Relaxed structures from a DFT study of N on O's site near the interface of Al2SiO5 on GaN(0001)

They can include metastable forms and reference structures, such as a clean host or a free molecule. Learned potentials proposed many of the starting structures, and made any amorphous part.

A periodic cell (Al30Ga75H4N76O75Si15, charge +1), relaxed in r2SCAN:
275
Lattice="11.4785 0 0 -0.4415 11.47 0 0.5053 -0.5656 23.5528" pbc="T T T"
N 3.578 0.924 0.037
N 0.986 10.136 0.044
N 0.462 1.663 0.07
N 2.693 3.961 0.083
N 8.067 5.553 0.084
N 10.273 7.844 0.063
N 7.23 8.611 0.055
N 9.373 10.872 0.087
Ga 8.446 0.719 0.51
Ga 5.376 1.493 0.499
Ga 3.635 7.53 0.547
Ga 7.562 3.735 0.557
Ga 4.504 4.515 0.579
Ga 1.408 5.29 0.628
Ga 9.871 6.002 0.613
Ga 6.69 6.828 0.631
Ga 5.842 9.839 0.574
Ga 2.806 10.557 0.602
Ga 2.235 2.195 0.698
Ga 10.677 3.003 0.655
Ga 0.576 8.33 0.654
Ga 8.933 9.081 0.731
Ga -0.34 11.379 0.728
N 8.459 0.691 2.493
N 5.386 1.45 2.484
N 7.587 3.745 2.524
N 3.606 7.562 2.541
N 5.837 9.887 2.542
N 2.279 2.196 2.625
N 10.677 2.982 2.602
N 4.5 4.5 2.554
N 1.416 5.296 2.584
N 9.818 6.041 2.576
N 6.713 6.814 2.591
N 0.553 8.335 2.591
N 8.939 9.105 2.65
N 2.745 10.622 2.564
N -0.357 11.382 2.648
Ga 6.705 0.196 3.18
Ga 3.633 0.93 3.201
Ga 8.898 2.473 3.182
Ga 5.822 3.233 3.167
Ga 2.74 4.001 3.199
Ga 11.132 4.768 3.223
Ga 8.038 5.529 3.187
Ga 4.936 6.289 3.174
Ga 1.871 7.063 3.235
Ga 10.266 7.819 3.234
Ga 7.148 8.598 3.21
Ga 4.068 9.344 3.179
Ga 0.991 10.117 3.243
Ga 9.338 10.904 3.237
Ga 0.513 1.706 3.263
N 6.71 0.2 5.148
N 8.908 2.476 5.143
N 5.822 3.239 5.13
N 4.932 6.294 5.138
N 4.057 9.359 5.148
N 3.616 0.94 5.165
N 0.515 1.705 5.216
N 2.728 3.996 5.163
N 11.131 4.762 5.176
N 8.038 5.532 5.152
N 1.853 7.067 5.188
N 10.26 7.84 5.185
N 7.147 8.604 5.169
N 0.971 10.127 5.196
N 9.347 10.906 5.189
Ga 11.558 -0.083 5.843
Ga 8.472 0.712 5.817
Ga 5.376 1.469 5.786
Ga 2.291 2.216 5.815
Ga 10.66 2.986 5.814
Ga 7.584 3.744 5.777
Ga 4.497 4.511 5.772
Ga 1.418 5.277 5.804
Ga 9.811 6.049 5.779
Ga 6.695 6.806 5.761
Ga 3.628 7.574 5.789
Ga 0.544 8.348 5.838
Ga 8.92 9.111 5.798
Ga 5.815 9.883 5.779
Ga 2.739 10.627 5.817
N 5.359 1.483 7.74
N 7.578 3.752 7.738
N 4.484 4.509 7.733
N 9.828 6.06 7.724
N 6.683 6.809 7.72
N 3.628 7.573 7.745
N 5.807 9.895 7.739
N 11.548 -0.09 7.817
N 8.484 0.729 7.783
N 2.274 2.21 7.79
N 10.651 2.991 7.781
N 1.42 5.283 7.762
N 0.559 8.364 7.804
N 8.927 9.112 7.759
N 2.726 10.624 7.79
Ga 6.7 0.224 8.339
Ga 8.051 5.549 8.292
Ga 7.142 8.604 8.314
Ga 3.615 0.932 8.406
Ga 0.488 1.709 8.402
Ga 5.813 3.263 8.391
Ga 2.734 4.003 8.394
Ga 11.13 4.775 8.375
Ga 4.918 6.277 8.373
Ga 1.878 7.063 8.395
Ga 10.265 7.837 8.387
Ga 4.052 9.342 8.401
Ga 9.325 10.89 8.443
Ga 8.887 2.519 8.462
Ga 0.973 10.146 8.486
N 8.082 5.608 10.204
N 6.689 0.258 10.268
N 5.801 3.276 10.349
N 11.145 4.774 10.331
N 10.315 7.837 10.341
N 7.124 8.608 10.256
N 3.607 0.916 10.38
N 0.45 1.704 10.368
N 2.719 3.992 10.369
N 4.91 6.243 10.356
N 1.91 7.052 10.357
N 4.058 9.309 10.372
N 9.27 10.889 10.431
N 8.856 2.583 10.488
N 0.967 10.175 10.527
Ga 6.713 6.817 10.738
Ga 5.834 9.917 10.824
Ga 5.372 1.487 10.918
Ga 2.242 2.194 10.882
Ga 9.817 6.062 10.904
Ga 8.396 0.757 11.017
Ga 10.665 3.031 11.015
Ga 1.416 5.285 10.951
Ga 0.594 8.324 10.979
Ga 8.889 9.039 11.005
Ga 11.458 -0.055 11.055
Ga 7.506 3.959 11.053
Ga 4.475 4.474 11.069
Ga 3.652 7.536 11.052
Ga 2.807 10.603 11.13
H 8.855 8.6 12.463
O 6.667 6.391 12.581
O 6.052 10.342 12.561
O 2.171 2.009 12.743
O 9.834 5.687 12.749
O 5.314 1.633 12.81
N 6.987 4.779 12.768
O 1.139 8.139 12.788
O 11.052 0.371 12.914
O 8.249 0.943 12.918
O 11.108 3.161 12.911
O 4.022 4.074 12.939
O 1.232 5.453 12.86
O 3.364 10.352 12.886
O 3.757 7.095 13.007
Al 0.573 1.758 13.543
Al 11.178 4.83 13.511
Al 3.762 2.193 13.597
Al 6.708 1.183 13.805
Al 8.302 5.62 13.778
Al 2.152 6.659 13.809
Al 5.441 7.001 13.814
Al 9.53 0.121 13.909
Si 6.482 9.901 14.007
O 8.125 10.024 14.049
Si 0.602 8.818 14.178
O 10.539 9.037 14.294
Si 2.921 10.744 14.373
Si 4.165 4.644 14.485
O 5.874 8.522 14.487
O 1.393 10.182 14.457
O 3.471 0.832 14.645
O 8.344 7.098 14.633
O 5.36 5.618 14.835
O 6.432 -0.281 14.95
O 8.823 4.383 14.909
Al 8.957 8.645 14.88
O 6.99 2.39 14.973
O 2.845 5.443 15.108
O 1.123 7.524 15.101
O 0.789 1.692 15.212
O 4.007 3.163 15.171
O 11.249 5.196 15.296
O 9.68 0.746 15.476
O 3.633 10.235 15.832
Si 9.826 4.692 16.064
O 8.81 9.36 16.415
Si 6.686 2.457 16.52
Al 0.102 6.703 16.477
Al 5.639 -0.377 16.628
Al 1.097 0.808 16.601
O 5.338 1.489 16.802
Al 3.635 2.381 16.818
O 10.161 3.315 16.903
O 0.793 10.555 16.867
Al 9.528 1.385 17.031
Al 2.78 5.023 17.017
O 9.751 6.051 16.992
O 1.798 3.466 17.05
O 6.61 3.903 17.165
O 2.726 0.939 17.318
O 11.167 8.135 17.383
Al 2.691 10.599 17.392
O 7.788 1.625 17.468
O 1.467 6.155 17.464
O 6.561 10.16 17.634
O 3.893 6.589 17.693
O 6.732 6.734 17.712
Al 0.268 3.202 17.796
O 4.044 3.877 17.76
Si 8.19 9.738 17.799
O 11.353 1.358 17.919
Si 0.401 9.405 17.962
Al 8.439 6.715 18.222
O 2.04 9.035 18.19
O 4.248 10.798 18.192
O 9.356 -0.241 18.271
Si 5.346 6.889 18.496
Al 2.427 7.31 18.475
Al 5.61 4.096 18.582
O 8.418 8.452 18.765
O 11.319 4.086 19.229
O 5.018 8.315 19.203
Al 5.489 10.06 19.185
O 11.234 10.165 19.194
Al 10.761 0.131 19.284
O 8.816 5.292 19.28
Al 7.544 1.702 19.352
O 9.162 2.524 19.42
O 5.4 5.589 19.545
O 6.219 2.808 19.608
Si 9.74 4.069 19.686
O 7.09 0.041 19.91
O 2.055 6.963 20.075
O 10.676 0.888 20.924
O 5.352 10.016 21.064
O 1.728 -0.38 21.295
O 7.649 1.921 21.326
O 1.414 2.559 21.302
O 10.078 3.784 21.312
O 2.324 4.724 21.308
O 9.374 7.319 21.289
O 6.35 7.504 21.349
O 8.041 9.863 21.336
O 4.609 2.607 21.393
O 2.93 9.047 21.368
Si 6.239 2.919 21.508
O 6.7 4.461 21.489
Al 5.68 5.872 21.499
O 0.233 6.002 21.459
Si 2.438 6.348 21.507
O 4.062 6.684 21.495
O 0.232 8.635 21.454
Si 6.749 10.805 21.467
Al 9.418 2.11 21.564
Al 0.442 4.223 21.553
Al 4.608 8.447 21.565
Al 7.922 8.148 21.711
Al 0.83 0.987 21.771
Al 3.048 3.2 21.788
Si 1.514 9.586 21.819
Si 10.859 7.308 21.854
H 4.031 0.358 22.569
H 8.536 4.997 22.617
H 9.884 10.23 22.621
N 7.167 -0.346 23.25
N 9.452 1.925 23.449
N 6.311 2.686 23.412
N 2.311 6.519 23.368
N 11.684 4.163 23.509
N 5.473 5.715 23.527
N 4.623 8.739 23.511

A periodic cell (Al30Ga75H4N76O75Si15, net moment 1 μB), relaxed in r2SCAN:
275
Lattice="11.4785 0 0 -0.4415 11.47 0 0.5053 -0.5656 23.5528" pbc="T T T"
N 3.576 0.877 0.024
N 2.701 3.924 0.042
N 7.215 8.58 0.04
N 0.969 10.101 0.043
N 0.466 1.636 0.053
N 8.057 5.522 0.087
N 10.265 7.826 0.051
N 9.357 10.846 0.064
Ga 8.43 0.689 0.499
Ga 5.367 1.464 0.503
Ga 4.513 4.463 0.546
Ga 3.627 7.465 0.547
Ga 10.685 2.98 0.639
Ga 7.545 3.703 0.559
Ga 1.41 5.251 0.592
Ga 9.871 5.97 0.584
Ga 6.684 6.796 0.62
Ga 0.575 8.288 0.648
Ga 5.823 9.793 0.577
Ga 2.801 10.505 0.591
Ga 2.242 2.161 0.667
Ga 8.918 9.053 0.714
Ga -0.351 11.353 0.708
N 8.462 0.646 2.482
N 5.393 1.409 2.484
N 7.588 3.704 2.524
N 4.515 4.456 2.531
N 3.618 7.51 2.537
N 5.84 9.838 2.539
N 2.298 2.154 2.596
N 10.69 2.944 2.587
N 1.43 5.253 2.554
N 9.826 6.002 2.55
N 6.718 6.775 2.578
N 0.562 8.289 2.581
N 8.941 9.063 2.632
N 2.757 10.573 2.554
N -0.35 11.34 2.627
Ga 6.709 0.144 3.171
Ga 3.643 0.883 3.19
Ga 0.534 1.664 3.23
Ga 8.908 2.428 3.161
Ga 5.826 3.19 3.168
Ga 2.756 3.96 3.175
Ga 11.147 4.734 3.194
Ga 8.046 5.492 3.17
Ga 4.948 6.241 3.171
Ga 1.885 7.016 3.224
Ga 10.273 7.778 3.217
Ga 7.153 8.554 3.206
Ga 4.077 9.29 3.181
Ga 1.002 10.073 3.224
Ga 9.346 10.86 3.219
N 6.726 0.132 5.135
N 8.928 2.42 5.124
N 5.836 3.188 5.132
N 2.76 3.953 5.138
N 11.156 4.726 5.141
N 8.054 5.489 5.13
N 4.956 6.249 5.133
N 3.645 0.885 5.152
N 0.555 1.654 5.176
N 1.886 7.023 5.172
N 10.278 7.792 5.166
N 7.164 8.552 5.158
N 4.084 9.3 5.151
N 1.001 10.076 5.172
N 9.371 10.852 5.166
Ga 11.588 -0.133 5.804
Ga 8.484 0.645 5.79
Ga 5.406 1.405 5.779
Ga 2.329 2.174 5.788
Ga 10.701 2.94 5.752
Ga 7.606 3.702 5.752
Ga 4.519 4.477 5.779
Ga 1.447 5.234 5.777
Ga 9.826 5.999 5.761
Ga 6.716 6.76 5.769
Ga 3.656 7.519 5.815
Ga 0.569 8.297 5.817
Ga 8.932 9.057 5.786
Ga 5.84 9.817 5.802
Ga 2.768 10.569 5.811
N 8.497 0.636 7.75
N 5.413 1.399 7.736
N 10.723 2.938 7.697
N 7.614 3.699 7.71
N 4.523 4.487 7.74
N 1.462 5.24 7.721
N 9.842 6.002 7.702
N 6.718 6.76 7.721
N 8.942 9.053 7.737
N 11.593 -0.142 7.766
N 2.34 2.173 7.756
N 3.67 7.511 7.775
N 0.591 8.311 7.772
N 5.847 9.807 7.766
N 2.774 10.559 7.778
Ga 0.554 1.656 8.339
Ga 8.964 2.436 8.317
Ga 5.832 3.201 8.335
Ga 11.178 4.727 8.317
Ga 8.063 5.506 8.304
Ga 10.289 7.79 8.345
Ga 6.727 0.119 8.379
Ga 3.655 0.872 8.382
Ga 2.767 3.978 8.39
Ga 1.905 7.01 8.409
Ga 7.184 8.523 8.393
Ga 9.378 10.823 8.397
Ga 4.986 6.248 8.456
Ga 4.092 9.277 8.455
Ga 1.014 10.09 8.455
N 11.203 4.73 10.247
N 8.086 5.512 10.228
N 3.657 0.859 10.344
N 0.555 1.652 10.286
N 8.997 2.447 10.27
N 5.814 3.204 10.283
N 1.908 7.011 10.348
N 10.317 7.791 10.274
N 7.2 8.502 10.334
N 6.721 0.118 10.355
N 2.758 3.986 10.367
N 4.102 9.249 10.419
N 9.355 10.83 10.371
N 5.012 6.233 10.454
N 1.014 10.129 10.472
Ga 2.325 2.168 10.835
Ga 7.625 3.726 10.762
Ga 9.867 6.006 10.798
Ga 8.486 0.683 10.874
Ga 5.401 1.414 10.9
Ga 10.766 2.978 10.894
Ga 0.582 8.287 10.94
Ga 11.537 -0.085 10.993
Ga 4.516 4.467 11.041
Ga 1.426 5.262 11.021
Ga 6.804 6.735 11.045
Ga 8.962 8.996 11.026
Ga 5.88 9.767 10.984
Ga 2.838 10.553 11.118
Ga 3.644 7.475 11.161
H 9.123 8.797 12.533
N 7.532 3.699 12.637
O 9.878 5.685 12.61
O 8.319 1.059 12.736
O 2.336 2.024 12.695
O 11.271 3.127 12.715
O 11.174 0.413 12.842
O 5.416 1.686 12.787
O 0.797 8.195 12.761
O 6.114 9.55 12.785
O 4.226 4.15 12.934
O 1.161 5.404 12.916
O 7.18 6.416 12.874
O 3.482 7.065 12.93
O 3.373 10.482 12.892
Al 7.033 2.103 13.388
Al 8.411 5.102 13.423
Al 0.723 1.801 13.458
Al 3.887 2.226 13.6
Al 11.081 4.732 13.566
Al 9.623 0.442 13.773
Al 2.107 6.602 13.862
O 8.369 10.367 14.072
Si 0.56 8.84 14.209
Si 6.782 9.863 14.164
O 9.578 4.052 14.448
O 1.307 10.267 14.37
Si 2.87 10.811 14.379
Si 4.258 4.784 14.467
Al 6.793 6.733 14.597
O 3.521 0.903 14.698
O 10.519 8.768 14.699
O 5.441 5.731 14.902
O 7.278 8.423 14.944
O 0.938 1.853 15.127
O 7.197 2.325 15.052
O 4.18 3.239 15.125
O 2.892 5.437 15.128
O 8.197 5.793 15.117
O 1.293 7.664 15.117
O 11.13 5.625 15.246
O 6.017 10.811 15.169
O 9.856 1.095 15.303
Al 8.985 9.192 15.27
Si 9.61 5.081 15.813
O 3.507 10.256 15.847
Al 11.545 6.931 16.448
Al 1.087 1.084 16.615
Si 6.739 2.377 16.552
Al 9.56 1.956 16.701
Al 3.814 2.34 16.69
Al 5.169 10.968 16.678
O 5.419 1.401 16.793
O 8.919 9.996 16.752
O 0.754 10.781 16.85
O 9.975 3.728 16.877
O 1.594 3.667 17.05
Al 2.709 5.072 17.02
O 9.665 6.302 17.01
O 6.56 3.841 17.135
O 2.731 1.099 17.325
O 7.935 1.64 17.429
O 1.413 6.302 17.428
O 11.117 8.34 17.391
Al 2.599 10.725 17.374
O 3.995 3.827 17.716
O 3.835 6.6 17.701
O 6.668 6.803 17.692
O 11.161 1.613 17.79
Al 11.561 3.537 17.778
O 6.486 10.153 17.847
Si 0.319 9.633 17.949
Si 8.121 9.924 18.13
O 1.935 9.186 18.225
O 4.147 10.785 18.204
Al 8.392 6.767 18.259
Al 2.368 7.43 18.447
Si 5.278 6.871 18.512
Al 5.575 4.005 18.576
O 8.388 8.479 18.807
O 9.008 -0.12 18.923
O 11.126 10.473 19.116
Al 10.625 0.431 19.262
Al 7.674 1.518 19.343
O 11.247 4.207 19.348
O 8.724 5.344 19.311
O 4.907 8.277 19.262
Al 5.314 10.064 19.293
O 9.179 2.578 19.444
O 5.389 5.529 19.505
O 6.327 2.73 19.562
Si 9.641 4.134 19.758
O 6.752 0.086 20.046
O 2.051 6.96 20.03
O 10.71 1.002 20.967
O 5.25 9.925 21.158
O 1.774 -0.402 21.299
O 7.706 1.862 21.326
O 1.44 2.54 21.262
O 4.629 2.666 21.305
O 2.288 4.711 21.267
O 9.36 7.318 21.288
O 6.335 7.43 21.33
O 7.917 9.841 21.313
Si 6.283 2.868 21.412
O 10.006 3.849 21.377
O 0.179 8.668 21.422
O 2.883 8.93 21.406
Al 0.427 4.226 21.475
O 6.741 4.416 21.452
Al 5.676 5.797 21.483
O 0.268 6.035 21.466
Si 2.395 6.338 21.471
O 4.044 6.593 21.479
Si 6.627 10.773 21.51
Al 9.433 2.143 21.619
Al 4.576 8.34 21.575
Al 0.866 0.975 21.75
Al 3.055 3.201 21.738
Al 7.885 8.126 21.693
Si 10.847 7.32 21.846
Si 1.496 9.558 21.823
H 4.035 0.302 22.555
H 8.519 4.954 22.62
H 9.876 10.208 22.598
N 7.134 -0.388 23.281
N 6.312 2.637 23.376
N 2.306 6.485 23.359
N 9.446 1.904 23.484
N 11.685 4.135 23.47
N 5.476 5.665 23.508
N 4.608 8.669 23.523

A periodic cell (Al30Ga75H4N76O75Si15, charge +3, net moment 2 μB), relaxed in r2SCAN:
275
Lattice="11.4785 0 0 -0.4415 11.47 0 0.5053 -0.5656 23.5528" pbc="T T T"
N 3.583 0.921 0.042
N 0.995 10.133 0.048
N 0.467 1.662 0.074
N 2.698 3.958 0.083
N 8.068 5.551 0.086
N 10.281 7.841 0.062
N 7.243 8.61 0.06
N 9.38 10.872 0.09
Ga 8.454 0.72 0.509
Ga 5.378 1.493 0.502
Ga 7.565 3.731 0.562
Ga 4.504 4.514 0.583
Ga 1.417 5.292 0.623
Ga 9.875 6.001 0.613
Ga 6.703 6.833 0.644
Ga 3.633 7.533 0.564
Ga 5.854 9.838 0.581
Ga 2.808 10.558 0.613
Ga 2.24 2.191 0.699
Ga 10.681 3.002 0.655
Ga 0.588 8.325 0.651
Ga 8.945 9.082 0.735
Ga -0.333 11.376 0.73
N 8.46 0.679 2.495
N 5.387 1.437 2.489
N 7.587 3.73 2.53
N 3.608 7.552 2.548
N 5.84 9.874 2.546
N 2.281 2.183 2.627
N 10.677 2.969 2.604
N 4.501 4.489 2.556
N 1.418 5.285 2.581
N 9.819 6.029 2.575
N 6.717 6.803 2.598
N 0.558 8.322 2.59
N 2.748 10.61 2.573
N 8.943 9.094 2.653
N -0.355 11.369 2.651
Ga 6.708 0.181 3.189
Ga 3.637 0.917 3.213
Ga 8.901 2.454 3.192
Ga 5.824 3.214 3.176
Ga 2.741 3.986 3.203
Ga 11.136 4.751 3.222
Ga 8.042 5.511 3.193
Ga 4.941 6.274 3.183
Ga 1.872 7.047 3.244
Ga 10.271 7.805 3.237
Ga 7.153 8.587 3.221
Ga 4.074 9.332 3.192
Ga 0.993 10.103 3.25
Ga 9.341 10.892 3.246
Ga 0.517 1.69 3.267
N 5.813 3.211 5.138
N 4.928 6.273 5.139
N 6.704 0.171 5.154
N 3.613 0.92 5.175
N 0.513 1.685 5.217
N 8.904 2.444 5.154
N 2.723 3.976 5.163
N 11.127 4.739 5.17
N 8.035 5.507 5.154
N 1.848 7.047 5.19
N 10.255 7.819 5.183
N 7.142 8.584 5.173
N 4.055 9.339 5.155
N 0.967 10.109 5.199
N 9.341 10.885 5.197
Ga 8.456 0.679 5.837
Ga 5.372 1.436 5.806
Ga 2.285 2.199 5.827
Ga 10.659 2.966 5.819
Ga 7.575 3.718 5.78
Ga 4.487 4.493 5.781
Ga 1.409 5.257 5.812
Ga 9.809 6.029 5.779
Ga 6.689 6.788 5.767
Ga 3.621 7.556 5.802
Ga 0.535 8.332 5.845
Ga 8.912 9.089 5.809
Ga 5.808 9.858 5.806
Ga 2.732 10.607 5.833
Ga 11.551 -0.1 5.852
N 7.568 3.706 7.739
N 4.473 4.483 7.734
N 9.825 6.028 7.718
N 6.68 6.774 7.716
N 3.618 7.543 7.746
N 11.535 -0.111 7.821
N 8.453 0.67 7.807
N 5.358 1.428 7.763
N 2.268 2.189 7.796
N 10.649 2.962 7.783
N 1.404 5.252 7.762
N 0.542 8.342 7.799
N 8.913 9.077 7.763
N 5.797 9.847 7.763
N 2.718 10.597 7.796
Ga 8.049 5.512 8.271
Ga 7.136 8.559 8.345
Ga 6.676 0.153 8.41
Ga 3.6 0.904 8.421
Ga 0.488 1.681 8.418
Ga 8.891 2.459 8.431
Ga 5.788 3.219 8.374
Ga 2.723 3.983 8.408
Ga 11.122 4.746 8.391
Ga 4.915 6.255 8.385
Ga 1.865 7.036 8.399
Ga 10.253 7.805 8.389
Ga 4.036 9.305 8.437
Ga 0.963 10.121 8.489
Ga 9.321 10.845 8.455
N 8.084 5.527 10.179
N 5.76 3.223 10.331
N 1.875 7.031 10.327
N 10.283 7.797 10.338
N 7.125 8.532 10.284
N 6.647 0.149 10.379
N 3.58 0.903 10.386
N 0.449 1.68 10.389
N 8.869 2.485 10.449
N 2.707 3.986 10.383
N 11.127 4.744 10.358
N 4.919 6.229 10.353
N 4.022 9.275 10.388
N 9.264 10.834 10.444
N 0.946 10.157 10.513
Ga 6.706 6.74 10.763
Ga 2.237 2.19 10.905
Ga 7.511 3.81 10.864
Ga 9.798 6.029 10.906
Ga 5.796 9.791 10.937
Ga 8.385 0.682 11.009
Ga 5.335 1.44 10.952
Ga 10.656 2.995 11.017
Ga 1.408 5.288 10.974
Ga 0.57 8.302 10.954
Ga 8.875 8.987 11.024
Ga 11.448 -0.083 11.065
Ga 4.457 4.491 11.051
Ga 3.619 7.501 11.12
Ga 2.782 10.583 11.124
H 8.882 8.583 12.508
N 7.251 4.626 12.625
O 6.942 6.001 12.551
O 5.936 9.593 12.72
O 5.31 1.658 12.841
O 2.168 2.131 12.779
O 9.802 5.751 12.815
O 1.019 8.169 12.755
O 11.023 0.374 12.924
O 8.174 0.846 12.904
O 11.035 3.161 12.929
O 4.23 4.168 12.949
O 1.201 5.43 12.882
O 3.576 7.031 12.879
O 3.355 10.569 12.885
Al 0.554 1.779 13.549
Al 11.163 4.833 13.511
Al 3.779 2.305 13.631
Al 6.706 1.24 13.838
Al 8.297 5.638 13.804
Al 2.174 6.644 13.789
Al 9.493 0.118 13.917
O 8.091 10.013 14.114
Si 0.604 8.825 14.169
Si 6.434 9.8 14.185
O 10.531 8.929 14.4
O 1.366 10.217 14.424
Si 2.874 10.863 14.379
Si 4.354 4.811 14.475
O 3.397 0.963 14.711
O 8.086 7.115 14.79
O 6.378 -0.234 14.882
O 5.627 5.658 14.929
Al 8.939 8.677 14.924
O 7.06 2.436 14.988
O 8.733 4.499 15.028
O 3.001 5.536 15.109
O 1.168 7.542 15.085
O 0.706 1.688 15.223
O 4.119 3.292 15.161
O 5.993 8.672 15.232
O 11.226 5.227 15.294
O 9.615 0.726 15.49
Al 6.459 7.04 15.581
O 3.6 10.33 15.817
Si 9.837 4.729 16.105
Al 0.16 6.752 16.447
Si 6.716 2.484 16.529
O 8.807 9.237 16.507
Al 5.636 -0.364 16.602
Al 1.112 0.836 16.608
Al 3.667 2.394 16.749
O 5.365 1.515 16.773
O 10.167 3.343 16.904
Al 2.797 5.014 16.948
O 0.808 10.58 16.874
Al 9.539 1.397 17.036
O 1.794 3.485 16.973
O 9.758 6.122 16.989
O 6.625 3.937 17.171
O 2.732 0.986 17.339
O 1.505 6.157 17.423
O 6.701 6.852 17.387
O 11.213 8.138 17.42
Al 2.699 10.647 17.398
O 7.806 1.655 17.489
O 3.927 6.648 17.646
O 6.588 10.236 17.641
Al 0.29 3.223 17.779
O 4.037 3.894 17.756
Si 8.178 9.757 17.847
O 11.349 1.38 17.919
Si 0.435 9.43 17.976
Al 8.534 6.758 18.242
O 2.074 9.062 18.19
O 4.265 10.826 18.179
O 9.379 -0.251 18.287
Si 5.359 6.948 18.422
Al 2.431 7.324 18.438
Al 5.603 4.091 18.575
O 8.319 8.439 18.822
O 5.144 8.361 19.13
O 11.324 4.12 19.201
Al 5.509 10.122 19.186
O 11.257 10.182 19.205
Al 10.784 0.149 19.291
O 8.813 5.313 19.254
Al 7.551 1.726 19.367
O 9.17 2.549 19.427
O 5.593 5.67 19.412
O 6.206 2.812 19.605
Si 9.753 4.089 19.677
O 7.102 0.061 19.933
O 2.079 6.955 20.035
O 10.685 0.904 20.927
O 5.351 10.022 21.064
O 1.75 -0.376 21.304
O 7.657 1.96 21.326
O 1.414 2.565 21.306
O 10.094 3.816 21.302
O 2.34 4.722 21.3
O 9.389 7.313 21.282
O 8.05 9.869 21.344
O 4.609 2.585 21.399
O 4.081 6.675 21.444
O 6.353 7.53 21.372
O 2.935 9.023 21.374
Si 6.23 2.921 21.508
O 6.66 4.474 21.471
O 0.28 6.02 21.461
Si 2.442 6.35 21.48
O 0.239 8.644 21.453
Si 6.753 10.801 21.479
Al 9.43 2.134 21.56
Al 0.46 4.231 21.558
Al 5.698 5.905 21.551
Al 4.617 8.456 21.596
Al 7.94 8.154 21.713
Al 0.84 0.988 21.773
Al 3.053 3.194 21.785
Si 1.525 9.588 21.822
Si 10.876 7.313 21.854
H 4.034 0.352 22.574
H 8.54 4.997 22.618
H 9.892 10.23 22.623
N 7.172 -0.344 23.257
N 9.457 1.93 23.448
N 6.313 2.691 23.415
N 2.332 6.52 23.359
N 11.69 4.165 23.511
N 5.48 5.724 23.541
N 4.63 8.738 23.525
